Relaxed structures from a DFT study of interstitial W at the Frank partial of vacancy type in Si (Fd-3m)

They can include metastable forms and reference structures, such as a clean host or a free molecule. Learned potentials proposed many of the starting structures, and made any amorphous part.

The defect in the dipole's cell (Si616W, charge -1, net moment 1 μB), relaxed in r2SCAN:
617
Lattice="21.269 -20.057 -2.2998 19.0102 20.057 1.6686 0 0 15.3992" pbc="T T T"
Si 34.012 -6.052 -0.564
Si 34.007 -3.647 -0.577
Si 36.244 -2.783 -0.593
Si 36.279 -0.386 -0.601
Si 31.85 -7.092 -0.54
Si 29.486 -3.722 -0.525
Si 22.993 -11.07 -0.359
Si 29.702 -10.626 -0.442
Si 25.217 -10.232 -0.392
Si 25.221 -7.896 -0.398
Si 20.75 -7.279 -0.361
Si 27.401 -6.983 -0.439
Si 20.755 -4.969 -0.365
Si 27.341 -4.669 -0.442
Si 22.961 -4.194 -0.383
Si 22.935 -1.901 -0.37
Si 18.626 -1.134 -0.398
Si 25.1 -1.12 -0.398
Si 18.411 -17.278 -0.302
Si 20.686 -16.534 -0.321
Si 20.716 -14.187 -0.321
Si 22.971 -13.413 -0.349
Si 16.201 -13.277 -0.273
Si 16.21 -10.921 -0.276
Si 18.489 -10.317 -0.318
Si 18.51 -7.999 -0.334
Si 14.018 -6.865 -0.285
Si 14.039 -4.533 -0.327
Si 16.348 -4.162 -0.35
Si 24.963 1.136 -0.259
Si 11.754 -9.687 -0.174
Si 11.726 -7.304 -0.149
Si 7.347 -6.039 -0.07
Si 7.381 -3.626 -0.03
Si 9.653 -2.88 -0.039
Si 2.8 -0.38 0.064
Si 0.551 0.389 0.05
Si 7.304 0.434 0.143
Si 9.542 -0.351 0.249
Si 29.005 0.358 0.177
Si 32.872 -2.857 1.346
Si 13.193 -1.365 1.266
Si 32.962 -0.394 1.294
Si 39.678 -0.378 1.338
Si 37.43 0.395 1.332
Si 30.726 -6.413 1.417
Si 30.75 -4.003 1.42
Si 15.473 -1.139 1.413
Si 32.932 3.755 1.431
Si 32.943 6.152 1.442
Si 26.356 -13.28 1.548
Si 26.38 -10.909 1.532
Si 28.568 -9.924 1.497
Si 28.595 -7.545 1.49
Si 24.106 -7.172 1.541
Si 24.107 -4.847 1.548
Si 26.3 -3.942 1.536
Si 19.682 -1.909 1.513
Si 21.844 -1.148 1.539
Si 30.861 0.637 1.531
Si 15.445 1.125 1.51
Si 28.548 7.405 1.53
Si 28.512 9.783 1.546
Si 21.839 -17.291 1.603
Si 24.101 -16.5 1.587
Si 17.307 -14.116 1.646
Si 24.123 -14.14 1.575
Si 19.583 -13.424 1.612
Si 19.61 -11.086 1.605
Si 21.862 -10.329 1.573
Si 21.882 -7.997 1.566
Si 15.111 -7.73 1.635
Si 17.402 -7.228 1.593
Si 17.431 -4.93 1.574
Si 19.653 -4.216 1.559
Si 12.964 -3.647 1.596
Si 26.091 -1.646 1.643
Si 21.794 1.154 1.602
Si 17.552 1.948 1.569
Si 30.68 3.09 1.558
Si 23.956 4.191 1.613
Si 26.248 4.603 1.599
Si 19.561 5.007 1.64
Si 26.263 6.936 1.596
Si 21.779 8.047 1.637
Si 21.79 10.366 1.647
Si 24.068 11.001 1.615
Si 24.08 13.359 1.633
Si 12.834 -10.615 1.735
Si 15.109 -10.073 1.657
Si 23.958 1.912 1.66
Si 17.362 4.225 1.661
Si 12.772 4.405 1.734
Si 19.543 7.314 1.662
Si 14.984 7.799 1.71
Si 15.011 10.16 1.721
Si 17.237 11.042 1.689
Si 17.261 13.395 1.697
Si 19.517 14.19 1.673
Si 19.54 16.54 1.688
Si 21.815 17.295 1.676
Si 8.404 -6.975 1.841
Si 10.651 -6.352 1.8
Si 10.658 -3.938 1.844
Si 12.797 6.781 1.754
Si 10.556 10.564 1.776
Si 3.958 -3.542 1.924
Si 6.232 -2.796 1.912
Si 10.69 3.131 1.935
Si 6.218 3.647 1.945
Si 6.228 6.038 1.917
Si 8.41 7.03 1.882
Si 6.182 -0.387 2.044
Si 3.941 0.404 2.001
Si 3.979 2.795 1.96
Si 27.858 -0.177 2.106
Si 10.566 0.669 2.23
Si 12.617 -0.121 3.135
Si 29.833 -0.741 3.234
Si 34.079 0.412 3.242
Si 31.862 -7.112 3.338
Si 34.018 -6.056 3.286
Si 34.014 -3.651 3.275
Si 29.644 -3.205 3.323
Si 36.253 -2.789 3.261
Si 16.49 -1.895 3.349
Si 36.306 -0.392 3.259
Si 34.024 2.838 3.334
Si 36.291 3.575 3.308
Si 29.707 -10.634 3.416
Si 27.475 -6.826 3.426
Si 27.522 -4.447 3.441
Si 18.64 -1.136 3.429
Si 14.236 1.578 3.43
Si 31.866 7.059 3.387
Si 20.693 -16.527 3.535
Si 20.725 -14.177 3.532
Si 22.982 -13.393 3.504
Si 23.015 -11.042 3.494
Si 18.469 -10.34 3.534
Si 25.245 -10.179 3.463
Si 18.488 -8.021 3.518
Si 25.28 -7.82 3.459
Si 20.726 -7.302 3.493
Si 20.725 -4.994 3.487
Si 14.039 -4.534 3.521
Si 16.347 -4.162 3.497
Si 22.924 -4.224 3.475
Si 22.764 -1.939 3.508
Si 24.875 -1.134 3.548
Si 18.583 1.164 3.481
Si 20.731 1.933 3.51
Si 27.325 3.678 3.506
Si 29.62 4.073 3.456
Si 22.872 4.962 3.541
Si 29.612 6.469 3.451
Si 25.167 7.8 3.519
Si 25.161 10.142 3.528
Si 27.434 10.7 3.484
Si 18.419 -17.277 3.559
Si 16.17 -13.316 3.578
Si 16.187 -10.953 3.575
Si 14.017 -6.867 3.564
Si 24.905 1.139 3.623
Si 13.977 3.859 3.631
Si 20.659 4.24 3.554
Si 16.163 4.815 3.597
Si 16.154 7.142 3.624
Si 22.885 7.264 3.551
Si 18.378 7.996 3.593
Si 18.39 10.329 3.606
Si 20.642 11.104 3.578
Si 20.665 13.443 3.592
Si 16.114 14.138 3.627
Si 22.941 14.154 3.565
Si 16.125 16.503 3.629
Si 18.386 17.302 3.617
Si 11.751 -9.693 3.676
Si 11.725 -7.307 3.699
Si 27.195 1.359 3.728
Si 11.661 7.471 3.693
Si 11.695 9.858 3.696
Si 13.867 10.878 3.653
Si 13.889 13.259 3.654
Si 7.345 -6.035 3.779
Si 7.379 -3.623 3.819
Si 9.653 -2.879 3.81
Si 9.553 6.302 3.806
Si 2.797 -0.378 3.916
Si 0.545 0.39 3.905
Si 7.357 2.866 3.873
Si 9.544 3.875 3.855
Si 7.304 0.434 3.994
Si 9.543 -0.351 4.1
Si 13.209 -1.365 5.114
Si 30.746 -3.945 5.249
Si 32.901 -2.871 5.215
Si 32.965 -0.424 5.156
Si 39.676 -0.379 5.198
Si 30.731 0.341 5.173
Si 37.426 0.394 5.201
Si 28.569 -9.911 5.343
Si 28.607 -7.525 5.339
Si 30.719 -6.369 5.26
Si 15.492 -1.139 5.26
Si 30.599 2.915 5.313
Si 32.867 3.662 5.273
Si 32.905 6.086 5.295
Si 24.103 -16.497 5.438
Si 24.127 -14.136 5.426
Si 26.357 -13.273 5.397
Si 26.385 -10.9 5.382
Si 21.864 -10.322 5.422
Si 21.887 -7.989 5.413
Si 17.388 -7.239 5.444
Si 24.114 -7.147 5.385
Si 17.415 -4.942 5.425
Si 24.12 -4.818 5.39
Si 19.633 -4.227 5.413
Si 26.311 -3.871 5.369
Si 12.967 -3.646 5.444
Si 19.613 -1.92 5.382
Si 21.752 -1.151 5.425
Si 15.456 1.125 5.35
Si 17.567 1.945 5.406
Si 26.243 4.585 5.423
Si 26.254 6.922 5.429
Si 28.539 7.396 5.384
Si 28.508 9.777 5.397
Si 21.843 -17.291 5.456
Si 17.297 -14.126 5.496
Si 19.576 -13.426 5.461
Si 19.608 -11.087 5.453
Si 15.096 -10.088 5.506
Si 15.098 -7.743 5.485
Si 26.083 -1.574 5.48
Si 21.709 1.151 5.454
Si 23.852 1.911 5.51
Si 17.362 4.222 5.507
Si 23.943 4.187 5.463
Si 19.559 5.003 5.485
Si 19.543 7.311 5.507
Si 21.779 8.043 5.481
Si 21.788 10.363 5.493
Si 17.237 11.043 5.538
Si 24.065 11.002 5.458
Si 17.261 13.397 5.547
Si 24.079 13.36 5.479
Si 19.516 14.19 5.523
Si 19.539 16.541 5.538
Si 21.814 17.298 5.525
Si 12.822 -10.634 5.583
Si 10.651 -6.351 5.648
Si 12.775 4.404 5.584
Si 12.799 6.78 5.603
Si 14.985 7.799 5.56
Si 15.011 10.161 5.571
Si 10.563 10.551 5.64
Si 8.402 -6.971 5.688
Si 10.66 -3.936 5.692
Si 27.716 0.125 5.734
Si 8.412 7.025 5.736
Si 3.956 -3.542 5.773
Si 6.231 -2.797 5.762
Si 3.979 2.793 5.811
Si 10.693 3.13 5.784
Si 6.219 3.646 5.796
Si 6.229 6.035 5.77
Si 6.182 -0.388 5.894
Si 3.941 0.403 5.851
Si 10.573 0.667 6.079
Si 29.637 -0.674 6.989
Si 12.627 -0.12 6.981
Si 34.021 -6.057 7.14
Si 34.027 -3.656 7.141
Si 29.571 -3.163 7.136
Si 36.257 -2.79 7.119
Si 36.273 -0.393 7.122
Si 34.026 0.397 7.122
Si 31.86 -7.1 7.172
Si 16.477 -1.897 7.215
Si 33.996 2.817 7.188
Si 36.27 3.565 7.158
Si 31.849 7.032 7.232
Si 23.014 -11.041 7.342
Si 29.709 -10.629 7.258
Si 25.243 -10.174 7.309
Si 25.277 -7.815 7.303
Si 20.725 -7.303 7.34
Si 27.467 -6.817 7.266
Si 20.723 -4.996 7.334
Si 27.498 -4.441 7.276
Si 16.342 -4.164 7.35
Si 22.922 -4.222 7.319
Si 18.622 -1.136 7.312
Si 18.556 1.163 7.342
Si 14.25 1.577 7.276
Si 29.599 3.983 7.261
Si 29.605 6.41 7.279
Si 27.43 10.705 7.328
Si 18.41 -17.279 7.407
Si 20.687 -16.528 7.383
Si 20.722 -14.178 7.38
Si 22.98 -13.392 7.352
Si 16.158 -13.325 7.426
Si 16.181 -10.96 7.423
Si 18.464 -10.344 7.382
Si 18.486 -8.025 7.366
Si 14.013 -6.869 7.414
Si 14.036 -4.536 7.371
Si 22.749 -1.942 7.354
Si 24.851 -1.119 7.386
Si 20.695 1.935 7.378
Si 27.285 3.718 7.358
Si 20.648 4.242 7.405
Si 16.167 4.812 7.447
Si 22.862 4.963 7.391
Si 22.878 7.264 7.401
Si 25.159 7.803 7.354
Si 18.38 7.993 7.441
Si 25.157 10.144 7.368
Si 20.643 11.102 7.426
Si 20.665 13.442 7.44
Si 22.94 14.156 7.412
Si 11.749 -9.694 7.522
Si 11.723 -7.309 7.548
Si 24.794 1.149 7.466
Si 27.057 1.425 7.515
Si 13.981 3.856 7.48
Si 16.157 7.14 7.473
Si 11.666 7.462 7.546
Si 18.391 10.327 7.455
Si 13.871 10.878 7.505
Si 13.892 13.259 7.507
Si 16.117 14.136 7.48
Si 16.129 16.501 7.485
Si 18.388 17.3 7.47
Si 7.346 -6.037 7.629
Si 11.704 9.845 7.552
Si 7.381 -3.624 7.669
Si 9.654 -2.879 7.66
Si 7.359 2.864 7.723
Si 9.546 3.871 7.705
Si 9.557 6.296 7.657
Si 2.799 -0.381 7.767
Si 0.548 0.39 7.758
Si 7.307 0.433 7.842
Si 9.546 -0.352 7.947
Si 13.199 -1.363 8.968
Si 32.847 -0.423 9.02
Si 39.672 -0.381 9.046
Si 37.42 0.391 9.048
Si 30.711 -6.362 9.083
Si 30.714 -3.936 9.052
Si 32.869 -2.871 9.057
Si 15.479 -1.138 9.121
Si 30.553 0.332 9.063
Si 32.833 3.644 9.123
Si 32.891 6.072 9.144
Si 26.357 -13.274 9.243
Si 26.384 -10.9 9.227
Si 28.568 -9.911 9.183
Si 28.602 -7.526 9.175
Si 24.113 -7.142 9.23
Si 24.118 -4.811 9.235
Si 26.303 -3.855 9.209
Si 19.647 -1.916 9.248
Si 15.45 1.126 9.211
Si 30.554 2.901 9.175
Si 28.532 7.396 9.205
Si 28.507 9.775 9.233
Si 21.841 -17.29 9.302
Si 24.103 -16.497 9.285
Si 17.294 -14.126 9.342
Si 24.126 -14.136 9.273
Si 19.574 -13.427 9.308
Si 19.608 -11.086 9.301
Si 21.863 -10.321 9.269
Si 21.887 -7.987 9.259
Si 15.103 -7.737 9.333
Si 17.393 -7.234 9.293
Si 17.421 -4.937 9.275
Si 19.64 -4.222 9.263
Si 12.966 -3.645 9.295
Si 26.057 -1.552 9.312
Si 21.796 -1.149 9.302
Si 21.691 1.152 9.315
Si 17.559 1.946 9.273
Si 23.929 4.19 9.316
Si 26.214 4.633 9.267
Si 19.561 5.005 9.342
Si 26.24 6.956 9.27
Si 21.778 8.043 9.335
Si 21.788 10.364 9.344
Si 24.064 11.007 9.301
Si 24.078 13.363 9.325
Si 12.826 -10.623 9.43
Si 15.1 -10.08 9.353
Si 23.826 1.914 9.39
Si 17.363 4.224 9.362
Si 12.778 4.396 9.433
Si 19.542 7.313 9.36
Si 14.988 7.796 9.409
Si 15.015 10.159 9.421
Si 17.24 11.04 9.389
Si 17.264 13.393 9.398
Si 19.518 14.188 9.374
Si 19.538 16.538 9.391
Si 21.814 17.294 9.377
Si 8.406 -6.976 9.538
Si 10.652 -6.351 9.497
Si 10.659 -3.936 9.542
Si 27.585 0.242 9.469
Si 12.805 6.77 9.453
Si 10.563 10.559 9.48
Si 3.959 -3.546 9.624
Si 6.233 -2.798 9.612
Si 10.693 3.126 9.633
Si 6.22 3.647 9.645
Si 6.231 6.037 9.617
Si 8.413 7.028 9.581
Si 6.184 -0.389 9.742
Si 3.944 0.403 9.7
Si 3.981 2.794 9.661
Si 10.569 0.666 9.929
Si 29.296 -0.756 10.849
Si 12.619 -0.12 10.836
Si 29.512 -3.215 10.934
Si 34.013 0.392 10.944
Si 31.859 -7.116 10.99
Si 34.012 -6.058 10.987
Si 33.997 -3.654 10.986
Si 36.24 -2.792 10.968
Si 36.266 -0.397 10.962
Si 33.98 2.815 11.031
Si 36.26 3.564 11.004
Si 29.707 -10.638 11.098
Si 25.266 -7.833 11.146
Si 27.448 -6.85 11.102
Si 27.468 -4.487 11.114
Si 16.484 -1.894 11.067
Si 14.242 1.577 11.134
Si 29.56 4.066 11.067
Si 29.593 6.458 11.114
Si 31.847 7.048 11.076
Si 18.412 -17.277 11.248
Si 20.688 -16.529 11.229
Si 20.722 -14.179 11.227
Si 22.978 -13.396 11.2
Si 23.009 -11.047 11.189
Si 18.473 -10.333 11.231
Si 25.237 -10.187 11.155
Si 18.494 -8.015 11.215
Si 20.733 -7.294 11.189
Si 20.732 -4.987 11.184
Si 14.04 -4.532 11.221
Si 16.348 -4.161 11.201
Si 22.931 -4.213 11.17
Si 22.833 -1.928 11.231
Si 18.632 -1.135 11.164
Si 18.562 1.165 11.205
Si 20.703 1.937 11.247
Si 27.253 3.758 11.179
Si 25.155 7.831 11.199
Si 25.154 10.163 11.217
Si 27.434 10.697 11.178
Si 16.172 -13.304 11.273
Si 16.191 -10.943 11.272
Si 14.018 -6.864 11.263
Si 24.961 -1.126 11.299
Si 24.819 1.146 11.317
Si 13.979 3.857 11.334
Si 20.655 4.245 11.262
Si 16.166 4.814 11.3
Si 22.87 4.966 11.254
Si 16.156 7.142 11.326
Si 22.88 7.268 11.255
Si 18.381 7.994 11.295
Si 18.393 10.327 11.307
Si 20.645 11.102 11.278
Si 20.667 13.441 11.292
Si 16.117 14.133 11.33
Si 22.943 14.15 11.265
Si 16.127 16.498 11.341
Si 18.386 17.299 11.324
Si 11.755 -9.684 11.37
Si 11.727 -7.301 11.397
Si 27.072 1.465 11.372
Si 11.667 7.459 11.389
Si 11.705 9.842 11.39
Si 13.872 10.875 11.355
Si 13.893 13.255 11.359
Si 7.347 -6.04 11.478
Si 7.381 -3.627 11.519
Si 9.654 -2.881 11.51
Si 9.557 6.295 11.502
Si 2.8 -0.381 11.614
Si 0.55 0.39 11.603
Si 7.359 2.863 11.571
Si 9.546 3.871 11.552
Si 7.305 0.432 11.691
Si 9.543 -0.353 11.798
Si 30.774 0.625 12.505
Si 13.197 -1.364 12.817
Si 30.718 -6.411 12.91
Si 30.686 -4.003 12.851
Si 32.829 -2.881 12.912
Si 32.877 -0.417 12.86
Si 39.675 -0.379 12.89
Si 37.425 0.394 12.883
Si 28.568 -9.93 13.027
Si 28.59 -7.554 13.013
Si 26.321 -3.809 13.044
Si 15.477 -1.138 12.968
Si 30.542 3.06 12.969
Si 32.852 3.699 12.961
Si 32.905 6.113 12.99
Si 24.102 -16.501 13.134
Si 24.123 -14.141 13.121
Si 26.356 -13.282 13.091
Si 19.615 -11.078 13.15
Si 26.379 -10.912 13.073
Si 21.869 -10.315 13.118
Si 21.898 -7.978 13.107
Si 17.402 -7.227 13.144
Si 24.125 -7.135 13.077
Si 17.429 -4.931 13.126
Si 24.141 -4.796 13.08
Si 19.649 -4.218 13.114
Si 12.966 -3.646 13.145
Si 19.661 -1.913 13.096
Si 26.464 -1.451 13.098
Si 21.812 -1.148 13.144
W 28.464 0.285 13.088
Si 15.45 1.126 13.065
Si 17.558 1.948 13.13
Si 26.237 4.695 13.101
Si 26.24 7.004 13.117
Si 28.544 7.399 13.072
Si 28.516 9.777 13.091
Si 21.84 -17.292 13.15
Si 17.305 -14.112 13.189
Si 19.583 -13.419 13.157
Si 15.111 -10.067 13.205
Si 15.111 -7.726 13.183
Si 21.725 1.155 13.175
Si 23.869 1.915 13.248
Si 17.362 4.225 13.213
Si 23.959 4.195 13.175
Si 19.561 5.005 13.194
Si 19.544 7.313 13.213
Si 21.781 8.046 13.187
Si 21.79 10.365 13.196
Si 17.239 11.041 13.24
Si 24.068 10.998 13.163
Si 17.263 13.394 13.249
Si 24.081 13.357 13.182
Si 19.518 14.188 13.224
Si 19.542 16.538 13.24
Si 21.817 17.294 13.226
Si 12.836 -10.602 13.281
Si 10.652 -6.352 13.349
Si 12.774 4.403 13.285
Si 12.8 6.778 13.304
Si 14.985 7.799 13.261
Si 15.013 10.159 13.273
Si 10.562 10.547 13.315
Si 8.405 -6.975 13.389
Si 10.66 -3.937 13.393
Si 8.412 7.022 13.426
Si 3.96 -3.545 13.474
Si 6.233 -2.799 13.461
Si 3.944 0.402 13.548
Si 3.98 2.792 13.508
Si 10.691 3.13 13.484
Si 6.219 3.644 13.492
Si 6.229 6.034 13.463
Si 6.184 -0.389 13.592
Si 10.565 0.668 13.779
Si 28.927 -1.593 14.343
Si 27.143 1.642 14.622
Si 12.614 -0.12 14.684
Si 34.042 0.435 14.775
Si 36.275 3.577 14.847
Si 16.48 -1.895 14.911
Si 33.994 2.855 14.871
Si 31.871 7.076 14.929
Si 14.234 1.578 14.982
Si 27.322 3.878 15.023
Si 29.646 4.069 14.992
Si 29.628 6.465 14.995
Si 27.436 10.7 15.03
Si 18.574 1.166 15.055
Si 20.72 1.935 15.098
Si 20.66 4.243 15.111
Si 16.163 4.816 15.149
Si 22.874 4.97 15.095
Si 22.884 7.27 15.107
Si 25.166 7.806 15.077
Si 18.379 7.995 15.144
Si 25.161 10.145 15.083
Si 20.644 11.103 15.128
Si 20.667 13.442 15.142
Si 22.943 14.151 15.116
Si 13.977 3.859 15.183
Si 16.155 7.142 15.175
Si 11.661 7.47 15.242
Si 11.696 9.856 15.243
Si 18.392 10.328 15.157
Si 13.867 10.878 15.204
Si 13.887 13.258 15.206
Si 16.114 14.136 15.179
Si 16.126 16.501 15.183
Si 18.386 17.301 15.168
Si 7.357 2.866 15.421
Si 9.543 3.875 15.403
Si 9.553 6.302 15.354
